crystal & case & theory & remark & gain of s electrons in the atom's sphere (relative to the same atom without the defect) \\
\hline
amorphous In-Ga-Zn-O (In:Ga:Zn = 1:1:4) & Ga atom (with a share of the trapped electrons; neighbours O at 1.83, 1.90 and 1.95 Å; nearest metal Zn at 2.44 Å; 2.75 Å from the defect) at an O vacancy holding one H (charge -1; as H on metal; the missing O was bonded to 2 Ga and 1 Zn; nearest metals Ga at 1.8 Å, Zn at 1.9 Å, Ga at 2.7 Å, Ga at 3.1 Å and Ga at 3.4 Å) & DFT (r2SCAN) & a learned potential made the glass; it may ionize in a larger cell; metals trap two of the electrons, and in HSE06 such forms are almost never as stable as charge +1 & 0.11 \\
underdense amorphous InGaZnO$_4$ of density 4.75 g/cm³ & In atom (with a share of the trapped electrons; neighbours O at 2.28 and 2.30 Å; nearest metal Zn at 3.39 Å; 3.65 Å from the defect) at an O vacancy holding one H (charge -1; as H on metal; the missing O was bonded to 2 In and 1 Ga; nearest metals Ga at 1.6 Å, In at 2.3 Å, Ga at 3.3 Å, In at 3.6 Å and In at 3.7 Å) & DFT (r2SCAN) & a learned potential made the glass; metals trap two of the electrons, and in HSE06 such forms are almost never as stable as charge +1 & 0.44 \\
amorphous oxide of In and Ga in the atomic ratio 1:5 & Ga atom (with a share of the trapped electrons; neighbours O at 1.92, 1.93, 2.00 and 2.15 Å; nearest metal Ga at 2.44 Å; 1.85 Å from the defect) at an O vacancy (charge 0; the missing O was bonded to 3 Ga; nearest metals Ga at 1.5 Å, Ga at 1.8 Å, Ga at 2.1 Å, Ga at 3.2 Å and Ga at 3.5 Å) & DFT (r2SCAN) & a learned potential made the glass & 0.11 \\
amorphous oxide of In and Zn in the atomic ratio 1:1 & In atom (with a share of the trapped electrons; neighbours O at 2.09, 2.10, 2.14 and 2.19 Å; nearest metal In at 2.95 Å; 3.92 Å from the defect) at interstitial H (charge -1; as a hydroxyl; nearest metals In at 2.6 Å, In at 2.6 Å, Zn at 2.7 Å, In at 2.7 Å and In at 2.9 Å) & DFT (r2SCAN) & a learned potential made the glass; it may ionize in a larger cell; metals trap two of the electrons, and in HSE06 such forms are almost never as stable as charge +1 & 0.05 \\
amorphous In-Ga-Zn oxide (In:Ga:Zn = 2:2:1) & Ga atom (with a share of the trapped electrons; neighbours O at 1.83, 1.93 and 2.08 Å; nearest metal In at 2.61 Å; 4.43 Å from the defect) at interstitial H (charge -1; as a hydroxyl; nearest metals Ga at 2.3 Å, In at 2.6 Å, In at 2.7 Å, Ga at 2.7 Å and In at 2.9 Å) & DFT (r2SCAN) & a learned potential made the glass; the structure isn't a minimum in HSE06; metals trap two of the electrons, and in HSE06 such forms are almost never as stable as charge +1 & 0.12 \\
amorphous In-Ga-Zn-O (In:Ga:Zn = 3:1:1) & In atom (with a share of the trapped electrons; neighbours O at 2.06, 2.27, 2.27 and 2.65 Å; nearest metal Ga at 2.91 Å; 3.59 Å from the defect) at interstitial H (charge -1; as a hydroxyl; nearest metals Ga at 2.4 Å, Zn at 2.7 Å, Ga at 2.8 Å, Zn at 2.8 Å and Zn at 3.0 Å) & DFT (r2SCAN) & a learned potential made the glass; it may ionize in a larger cell; metals trap two of the electrons, and in HSE06 such forms are almost never as stable as charge +1; includes a lasting rearrangement of the glass & 0.20 \\
amorphous In-Ga-Zn-O (In:Ga:Zn = 10:1:1) & In atom (with a share of the trapped electrons; neighbours O at 2.12, 2.14, 2.15, 2.21 and 2.25 Å; nearest metal Zn at 3.18 Å; 2.26 Å from the defect) at an O vacancy (charge 0; the missing O was bonded to 4 In; nearest metals In at 1.7 Å, In at 2.3 Å, In at 2.6 Å, In at 2.7 Å and Ga at 3.4 Å) & DFT (r2SCAN) & a learned potential made the glass; it may ionize in a larger cell & 0.05 \\
amorphous In2O3 & In atom (with a share of the trapped electrons; neighbours O at 2.18, 2.19, 2.20 and 2.25 Å; nearest metal In at 3.04 Å; 2.29 Å from the defect) at interstitial H (charge -1; as a hydroxyl; nearest metals In at 2.3 Å, In at 2.6 Å, In at 2.7 Å, In at 2.8 Å and In at 3.0 Å) & DFT (r2SCAN) & a learned potential made the glass; it may ionize in a larger cell; metals trap two of the electrons, and in HSE06 such forms are almost never as stable as charge +1; includes a lasting rearrangement of the glass & 0.07 \\
amorphous In-Ga-Zn-O (In:Ga:Zn = 2:1:2) & Zn atom (with a share of the trapped electrons; neighbours O at 1.94, 2.00 and 2.04 Å; nearest metal Zn at 2.46 Å; 4.22 Å from the defect) at interstitial H (charge -1; as a hydroxyl; nearest metals Ga at 2.4 Å, Zn at 2.4 Å, Zn at 2.6 Å, Zn at 2.7 Å and Zn at 2.9 Å) & DFT (r2SCAN) & a learned potential made the glass; metals trap two of the electrons, and in HSE06 such forms are almost never as stable as charge +1; includes a lasting rearrangement of the glass & 0.07 \\
amorphous oxide of In and Zn in the atomic ratio 2:1 & In atom (with a share of the trapped electrons; neighbours O at 2.14, 2.23 and 2.45 Å; H at 1.97 Å; nearest metal In at 3.24 Å; 1.52 Å from the defect) at an O vacancy holding one H (charge -1; as H on metal; the missing O was bonded to 3 In; nearest metals In at 1.5 Å, In at 2.1 Å, In at 2.4 Å, Zn at 2.4 Å and In at 3.6 Å) & DFT (r2SCAN) & a learned potential made the glass; it may ionize in a larger cell; metals trap two of the electrons, and in HSE06 such forms are almost never as stable as charge +1; includes a lasting rearrangement of the glass & 0.14 \\
amorphous In-Ga-Zn-O (In:Ga:Zn = 2:1:1) & In atom (with a share of the trapped electrons; neighbours O at 2.23, 2.23, 2.23 and 2.25 Å; nearest metal Zn at 2.68 Å; 2.15 Å from the defect) at an O vacancy holding one H (charge -1; as H on metal; the missing O was bonded to 2 In and 2 Zn; nearest metals Zn at 1.5 Å, In at 2.1 Å, In at 2.2 Å, Zn at 2.4 Å and In at 3.4 Å) & DFT (r2SCAN) & a learned potential made the glass; it may ionize in a larger cell; metals trap two of the electrons, and in HSE06 such forms are almost never as stable as charge +1 & 0.20 \\
amorphous In-Zn oxide (In:Zn = 1:3) & Zn atom (with a share of the trapped electrons; neighbours O at 1.98, 2.04 and 2.07 Å; nearest metal Zn at 2.60 Å; 1.79 Å from the defect) at an O vacancy (charge 0; the missing O was bonded to 1 In and 3 Zn; nearest metals Zn at 1.8 Å, Zn at 1.8 Å, Zn at 1.8 Å, In at 2.2 Å and Zn at 3.1 Å) & DFT (r2SCAN) & a learned potential made the glass; includes a lasting rearrangement of the glass & 0.05 \\
amorphous In-Ga-Zn-O (In:Ga:Zn = 1:3:2) & Ga atom (with a share of the trapped electrons; neighbours O at 1.84, 1.89 and 1.91 Å; nearest metal In at 2.70 Å; 1.37 Å from the defect) at an O vacancy holding one H (charge -1; as H on metal; the missing O was bonded to 3 Ga; nearest metals Ga at 1.4 Å, In at 2.1 Å, Zn at 2.4 Å, Ga at 3.3 Å and Ga at 3.4 Å) & DFT (r2SCAN) & a learned potential made the glass; metals trap two of the electrons, and in HSE06 such forms are almost never as stable as charge +1 & 0.08 \\
amorphous In-Ga-Zn oxide (In:Ga:Zn = 5:1:6) & In atom (with a share of the trapped electrons; neighbours O at 2.07, 2.11 and 2.14 Å; H at 2.40 Å; nearest metal In at 2.79 Å; 2.09 Å from the defect) at an O vacancy holding one H (charge -1; as H on metal; the missing O was bonded to 2 In and 2 Zn; nearest metals Zn at 2.0 Å, Zn at 2.1 Å, In at 2.1 Å, In at 2.3 Å and In at 3.7 Å) & DFT (r2SCAN) & a learned potential made the glass; metals trap two of the electrons, and in HSE06 such forms are almost never as stable as charge +1; includes a lasting rearrangement of the glass & 0.11 \\
amorphous oxide of Ga and Zn in the atomic ratio 5:1 & Ga atom (with a share of the trapped electrons; neighbours O at 1.84, 1.87 and 1.87 Å; nearest metal Ga at 2.44 Å; 1.49 Å from the defect) at an O vacancy (charge 0; the missing O was bonded to 3 Ga; nearest metals Ga at 1.5 Å, Ga at 1.6 Å, Ga at 2.2 Å, Ga at 3.4 Å and Ga at 3.7 Å) & DFT (r2SCAN) & a learned potential made the glass & 0.05 \\
amorphous In-Ga-Zn oxide (In:Ga:Zn = 1:2:1) & Zn atom (with a share of the trapped electrons; neighbours O at 1.97, 2.02 and 2.22 Å; nearest metal Ga at 2.44 Å; 2.02 Å from the defect) at an O vacancy holding one H (charge -1; as H on metal; the missing O was bonded to 3 Ga; nearest metals Ga at 1.4 Å, Zn at 2.0 Å, Ga at 2.3 Å, Zn at 3.0 Å and Ga at 3.2 Å) & DFT (r2SCAN) & a learned potential made the glass; metals trap two of the electrons, and in HSE06 such forms are almost never as stable as charge +1 & 0.10 \\
amorphous In-Ga-Zn-O (In:Ga:Zn = 1:1:2) & Zn atom (with a share of the trapped electrons; neighbours O at 1.93, 2.01 and 2.04 Å; nearest metal Zn at 2.47 Å; 2.51 Å from the defect) at interstitial H (charge -1; as a hydroxyl; nearest metals Ga at 2.3 Å, Zn at 2.4 Å, Zn at 2.5 Å, Ga at 2.6 Å and In at 2.8 Å) & DFT (r2SCAN) & a learned potential made the glass; metals trap two of the electrons, and in HSE06 such forms are almost never as stable as charge +1; includes a lasting rearrangement of the glass & 0.08 \\
amorphous Ga-Zn oxide (Ga:Zn = 2:1) & Ga atom (with a share of the trapped electrons; neighbours O at 1.90, 1.98, 2.01 and 2.11 Å; nearest metal Ga at 2.61 Å; 1.56 Å from the defect) at an O vacancy (charge 0; the missing O was bonded to 3 Ga; nearest metals Ga at 1.4 Å, Ga at 1.6 Å, Ga at 2.3 Å, Ga at 3.4 Å and Zn at 3.4 Å) & DFT (r2SCAN) & a learned potential made the glass & 0.07 \\
amorphous oxide of In and Zn in the atomic ratio 1:2 & Zn atom (with a share of the trapped electrons; neighbours O at 1.96, 2.06 and 2.07 Å; nearest metal In at 2.62 Å; 2.63 Å from the defect) at interstitial H (charge -1; as a hydroxyl; nearest metals Zn at 2.3 Å, Zn at 2.6 Å, Zn at 2.6 Å, Zn at 2.6 Å and Zn at 2.7 Å) & DFT (r2SCAN) & a learned potential made the glass; it may ionize in a larger cell; metals trap two of the electrons, and in HSE06 such forms are almost never as stable as charge +1 & 0.06 \\
amorphous oxide of Ga and Zn in the atomic ratio 1:5 & Zn atom (with a share of the trapped electrons; neighbours O at 1.99, 1.99 and 2.04 Å; nearest metal Ga at 2.41 Å; 4.89 Å from the defect) at an O vacancy holding one H (charge -1; as H on metal; the missing O was bonded to 1 Ga and 2 Zn; nearest metals Zn at 1.8 Å, Zn at 2.1 Å, Zn at 2.7 Å, Zn at 2.7 Å and Ga at 2.9 Å) & DFT (r2SCAN) & a learned potential made the glass; metals trap two of the electrons, and in HSE06 such forms are almost never as stable as charge +1 & 0.10 \\
Ga$_2$O$_3$ with an amorphous structure & Ga atom (with a share of the trapped electrons; neighbours O at 1.98, 1.99 and 2.20 Å; nearest metal Ga at 2.96 Å; 1.98 Å from the defect) at interstitial H (charge -1; as a hydroxyl; nearest metals Ga at 2.0 Å, Ga at 2.5 Å, Ga at 2.5 Å, Ga at 3.1 Å and Ga at 3.7 Å) & DFT (r2SCAN) & a learned potential made the glass; metals trap two of the electrons, and in HSE06 such forms are almost never as stable as charge +1 & 0.33 \\
amorphous oxide of In and Ga in the atomic ratio 1:1 & In atom (with a share of the trapped electrons; neighbours O at 2.14, 2.17, 2.20 and 2.32 Å; nearest metal In at 3.04 Å; 5.16 Å from the defect) at interstitial H (charge -1; as a hydroxyl; nearest metals In at 2.4 Å, Ga at 2.5 Å, In at 2.5 Å, In at 2.7 Å and Ga at 3.0 Å) & DFT (r2SCAN) & a learned potential made the glass; metals trap two of the electrons, and in HSE06 such forms are almost never as stable as charge +1; includes a lasting rearrangement of the glass & 0.12 \\
amorphous In-Ga-Zn-O (In:Ga:Zn = 5:1:3) & In atom (with a share of the trapped electrons; neighbours O at 2.15, 2.17, 2.19 and 2.36 Å; nearest metal In at 3.11 Å; 3.06 Å from the defect) at interstitial H (charge -1; as a hydroxyl; nearest metals Zn at 2.4 Å, In at 2.6 Å, In at 2.7 Å, In at 2.7 Å and In at 2.8 Å) & DFT (r2SCAN) & a learned potential made the glass; it may ionize in a larger cell; metals trap two of the electrons, and in HSE06 such forms are almost never as stable as charge +1 & 0.10 \\
amorphous oxide of In and Zn in the atomic ratio 1:5 & Zn atom (with a share of the trapped electrons; neighbours O at 1.95, 1.99 and 2.02 Å; nearest metal Zn at 2.44 Å; 3.89 Å from the defect) at an O vacancy holding one H (charge -1; as H on metal; the missing O was bonded to 4 Zn; nearest metals Zn at 1.8 Å, Zn at 1.9 Å, Zn at 2.1 Å, Zn at 2.7 Å and Zn at 3.1 Å) & DFT (r2SCAN) & a learned potential made the glass; it may ionize in a larger cell; metals trap two of the electrons, and in HSE06 such forms are almost never as stable as charge +1 & 0.05 \\
amorphous oxide of In and Ga in the atomic ratio 3:1 & In atom (with a share of the trapped electrons; neighbours O at 2.10, 2.17, 2.20 and 2.47 Å; nearest metal In at 2.86 Å; 2.66 Å from the defect) at interstitial H (charge -1; as a hydroxyl; nearest metals Ga at 2.4 Å, Ga at 2.5 Å, In at 2.7 Å, Ga at 2.8 Å and In at 3.0 Å) & DFT (r2SCAN) & a learned potential made the glass; it may ionize in a larger cell; metals trap two of the electrons, and in HSE06 such forms are almost never as stable as charge +1; includes a lasting rearrangement of the glass & 0.16 \\
amorphous oxide of In and Zn in the atomic ratio 5:1 & In atom (with a share of the trapped electrons; neighbours O at 2.16, 2.19 and 2.25 Å; nearest metal In at 3.01 Å; 1.9 Å from the defect) at an O vacancy (charge 0; the missing O was bonded to 3 In; nearest metals In at 1.9 Å, In at 2.5 Å, In at 2.5 Å, In at 3.1 Å and In at 3.3 Å) & DFT (r2SCAN) & a learned potential made the glass; it may ionize in a larger cell & 0.22 \\
amorphous In-Ga-Zn-O (In:Ga:Zn = 4:1:1) & In atom (with a share of the trapped electrons; neighbours O at 2.12, 2.16, 2.21 and 2.24 Å; nearest metal Ga at 2.77 Å; 2.04 Å from the defect) at an O vacancy (charge 0; the missing O was bonded to 2 In, 1 Ga and 1 Zn; nearest metals Ga at 1.3 Å, In at 2.0 Å, In at 2.4 Å, Zn at 2.5 Å and In at 3.5 Å) & DFT (r2SCAN) & a learned potential made the glass & 0.09 \\